Task: estimate the optB88-vdW result for Ta2Pd (110) in Fmmm, orthorhombic (thickness t = 13.8 Å) (remark: doubtful: it includes the strain energy of another functional's geometry).
Answer: surface energy σ 2.59 J m⁻²

Q: What does SevenNet-l3i5 (machine-learned potential) give for CsO4Br (001) in I41/amd, tetragonal (thickness t = 14.8 Å)?
A: The surface energy σ is 0.07 J m⁻².

Task: estimate the DFT (PBEsol) result for the (110) surface of CrNiN2 in I-42d (4.5 Å film).
Answer: surface energy σ 1.62 J m⁻²

Q: What does HSE06 hybrid DFT give for the (110) surface of FeZn in P4/mmm (5.4 Å film) (remark: doubtful: it includes the strain energy of another functional's geometry)?
A: The surface energy σ is 1.57 J m⁻².

Task: estimate the SCAN+rVV10 result for In4GaAs2Sb3 (100) in Imm2, orthorhombic (thickness t = 8.9 Å) (remark: doubtful: it includes the strain energy of another functional's geometry).
Answer: surface energy σ 0.53 J m⁻²

Task: estimate the DFT (PBEsol) result for the (010) surface of La5YSb6 in C2/m (6.8 Å film).
Answer: surface energy σ 1.08 J m⁻²

Q: What does HSE06 hybrid DFT give for La6PS5 (010) in C2/m, monoclinic (thickness t = 6.2 Å) (remark: doubtful: it includes the strain energy of another functional's geometry)?
A: The surface energy σ is 0.94 J m⁻².

Q: What does DFT (PBEsol) give for the (010) surface of Cs4PtO4 in C2/m (13.2 Å film)?
A: The surface energy σ is 0.44 J m⁻².

Q: What does HSE06 hybrid DFT give for Cu2GeS2Se (010) in Imm2, orthorhombic (thickness t = 11.2 Å) (remark: doubtful: it includes the strain energy of another functional's geometry)?
A: The surface energy σ is 0.30 J m⁻².

Task: estimate the PET-OMat-S (machine-learned potential) result for La3Ni4Ga2 (010) in C2/m, monoclinic (thickness t = 4.2 Å).
Answer: surface energy σ 0.99 J m⁻²

Q: What does DFT-LDA give for PbMn2Cl6 (11-20) in P-31m, trigonal (thickness t = 9.7 Å) (remark: doubtful: it includes the strain energy of another functional's geometry)?
A: The surface energy σ is 0.34 J m⁻².

Task: estimate the PET-MAD-S 1.6 (machine-learned potential) result for the (010) surface of Sc2Pd2Ge3 in Cmcm (8.8 Å film).
Answer: surface energy σ 0.98 J m⁻²

Q: What does r2SCAN meta-GGA give for HfS2 (001) in Fd-3m, cubic (thickness t = 10.2 Å)?
A: The surface energy σ is 0.60 J m⁻².

Task: estimate the r2SCAN meta-GGA result for ZnSe (001) in P42/mnm, tetragonal (thickness t = 12.0 Å).
Answer: surface energy σ 0.43 J m⁻²
Measurements on ZnSe (F-43m) find a surface energy of 0.6 J/m² ((110) face, fracture energy, fracture experiments).

Q: What does HSE06 hybrid DFT give for Ti2Ge (100) in P4/nmm, tetragonal (thickness t = 11.0 Å) (remark: doubtful: it includes the strain energy of another functional's geometry)?
A: The surface energy σ is 2.23 J m⁻².

Task: estimate the PET-MAD-S 1.6 (machine-learned potential) result for Y3PdAg2 (110) in P4/mmm, tetragonal (thickness t = 7.5 Å).
Answer: surface energy σ 1.06 J m⁻²